Calculated properties

Calculations on tetragonal GaLiSiSe4 in #82 with DFT-r2SCAN (remark: without LO-TO splitting) yield a top zone-centre optical mode of 428 cm⁻¹.

Calculations on rhombohedral IrKS2 in #160 (+3% strain along the [0001] axis, no transverse cell relaxation) with DFT-PBEsol (remark: without LO-TO splitting) yield a top zone-centre optical mode of 339 cm⁻¹.